Computed values

r2SCAN+SOC predicts that C<sub>8</sub>H<sub>4</sub>N<sub>2</sub> (Pmn2<sub>1</sub>, No. 31) has a VB spin splitting of 0.00 meV and a CB spin splitting of 0.00 meV.